Crystal; Symmetry; System; Functional; Remark; Defect formation enthalpy ΔHf [eV]
Ti4Mo2AlSn; R-3m; neutral Ti-on-Sn antisite, 32-atom cell, from the pure elements; WC; doubtful: it includes the strain energy of another functional's geometry; 1.35
Hf₃ZrN₄; Pm-3m; neutral N-site vacancy (V_N) (next to 6 Hf), 32-site supercell, all Δμ = 0 relative to the elemental phases; SevenNet-l3i5 (machine-learned potential); -; 2.98
SiGe; Cm; neutral Ge-site vacancy (V_Ge) (site 2 of 5), Si-rich case, periodic cell with 30 atoms; AM05; doubtful: it includes the strain energy of another functional's geometry; 2.25
Cs₂PdCl₄; P4/mmm; neutral Cs-site vacancy (V_Cs), 28-site supercell, all Δμ = 0 relative to the elemental phases; DFT (PBEsol); -; 4.68
GeSi5N8; I-4; neutral Li interstitial, 28-atom cell, from the pure elements; SevenNet-0 (machine-learned potential); -; 1.75
2H-MoTe2; P63/mmc; neutral Te vacancy, 24-atom cell, Mo-rich; rev-vdW-DF2; -; 2.49
Ti₂TaNbC₄; R3m; neutral Nb on the Ti site (Nb_Ti) (site 2 of 2), 32-site supercell, all Δμ = 0 relative to the elemental phases; r2SCAN meta-GGA; -; 0.67
spinel CdGa2O4; Fd-3m; neutral Cd vacancy, 28-atom cell, from the pure elements; r2SCAN meta-GGA; -; 5.76
NbO; Pm-3m; neutral Nb-site vacancy (V_Nb), O-rich case, periodic cell with 24 atoms; SevenNet-0 (machine-learned potential); -; -2.83
ThSc₃As₄; Pm-3m; neutral Sc on the Th site (Sc_Th), 32-site supercell, all Δμ = 0 relative to the elemental phases; MACE-MPA-0 (machine-learned potential); -; -0.64
Na₂Ti₂Sb₂O; I4/mmm; neutral Na-site vacancy (V_Na), 35-site supercell, all Δμ = 0 relative to the elemental phases; DFT (PBEsol); -; 0.97
ZnSe; -; neutral Zn-site vacancy (V_Zn), Zn-rich case, periodic cell with 32 atoms; DFT (PBEsol); -; 3.21
Hf2ZrNbO8; Amm2; neutral O vacancy (site 4 of 6), 24-atom cell, from the pure elements; DFT (PBEsol); -; 5.15
Li₂TaNbO₆; Amm2; neutral Li-site vacancy (V_Li), 30-site supercell, all Δμ = 0 relative to the elemental phases; DFT (PBE); -; 4.85
MoRu₂Ir₂Al₄; P3m1; neutral Ru on the Ir site (Ru_Ir) (next to 7 Al and 1 Ru), 36-site supercell, all Δμ = 0 relative to the elemental phases; rev-vdW-DF2; doubtful: it includes the strain energy of another functional's geometry; 1.08
4H-NbSe₂; -; neutral Se-site vacancy (V_Se) (site 1 of 4), Se-rich case, periodic cell with 36 atoms; DFT-LDA; doubtful: it includes the strain energy of another functional's geometry; 2.42